compound & space group & case & method & remark & result \\
\hline
hexagonal Co (cobalt) & P63/mmc, no. 194 & free-standing (0001) nanofilm (thickness 1.19 nm), 6 atomic planes, ordered array of 9.6 H adatoms per nm² on the upper surface & GGA-PBEsol & - & density of states at the Fermi energy per conductor atom 0.928 states/(eV atom) \\
Ga-Zn-O in the amorphous phase (Ga:Zn at. ratio 1:1) & - & Ga atom (bonded to 5 O; 3.48 Å from the defect) at interstitial H (charge -1; as H on metal; nearest metals Ga at 1.6 Å, Zn at 2.2 Å, Ga at 2.5 Å, Zn at 2.9 Å and Zn at 3.0 Å) & LAK on r2SCAN geometries & such values missed their lab check; a learned potential made the glass; usually not the lowest form at this charge & C_Q(⁷¹Ga) -24.6 MHz \\
MgZnO2 & Pmc21 & Mo on Mg's site, an ordered alloy & r²SCAN & - & Q_Bader(Mo), q = +4 2.74 e; Q_Bader(Mo), q = +3 2.46 e; Q_Bader(Mo), q = +2 2.16 e \\
In2O3 (amorphous) & - & O vacancy holding one H (charge -1; with two electrons trapped on metals) & r²SCAN & not checked against measurements; a learned potential made the glass; with the core hole its sign may differ; most sites may ionize in a larger cell; some sites aren't minima in HSE06; some sites include a lasting rearrangement of the glass; most sites are probably less stable than at charge +1 & 1σ scatter of initial-state O 1s core-level binding-energy shifts over 9 sites, each averaged over the O within 4 Å of the defect, with respect to the same atoms in the defect-free structure 0.05 eV \\
the reaction CH2CHCHCH2* → CH2CHCCH2* + H* on Rh(211) precovered with 5.6 O per nm² & - & 1.07 nm² cell & rev-vdW-DF2 & this method missed its lab check on clean surfaces' barriers; the layer rearranges into a higher form than its reference, and a lower one may exist; the search may have missed a lower arrangement of the layer; any barrier to entering the layer is left out & apparent activation energy relative to the gas-phase reactant -1.12 eV \\
reaction Cu(hfac)(cod)* → Cu(cyclo[CCH2CH2CHCHCH2CH2CH])(hfac)* + H* on Al-terminated θ-CuAl2(001) & - & cod: 1,5-cyclooctadiene, hfac: hexafluoroacetylacetonate & harmonic transition-state theory on r2SCAN+rVV10//rev-vdW-DF2 & the same calculation in rev-vdW-DF2 missed its lab check on barriers; a lower path, on which other bonds change too, may exist; it probably has a faster way to split & reactive sticking coefficient at 300 °C (log10) 0.0 \\
otherwise H-covered GaN(0001) & - & reaction In(CH3)3(g) + NH2* → NH(In(CH3)2)* + CH4(g) (exchange with a surface group; the two bonds swap partners) at a surface Ga atom, H on three top atoms in four, a neighbouring Ga bears H, 1.05 nm² cell & RPBE//r2SCAN+rVV10 & not checked against measurements; a higher saddle may lie on the way; the saddle covers only a later part of the step; the saddle covers only part of the step; the surface rearranged as it relaxed & reverse reaction barrier measured from an intermediate 0.34 eV \\
tetragonal HfSiO4 (hafnium silicate) & I41/amd, no. 141 & scandium at the hafnium position, charge +1, spin 1, about C1 symmetry, nucleus: Sc with 8 O at 2.05 to 2.77 Å, part of the defect, 2.29 Å from the atom with the most spin & r2SCAN on HSE06 geometries & transition-metal guests' couplings missed their lab check; a lower, rearranged state exists & a_iso(⁴⁵Sc) -7.37 MHz; b(⁴⁵Sc) (where A∥ = a + 2b) -0.28 MHz \\